When grain boundary diffusion of H along the Σ5 (210)[001] symmetric tilt grain boundary in fcc Ir is calculated with r²SCAN (remark: this method missed its lab check), the solute segregation energy from the preferred site in bulk iridium (negative for binding) is -0.90 eV.